Computed values

According to EAM (force field), FeCoNiPt [Pmm2] (1/1 superlattice) has a volume of 12 Å³ per atom.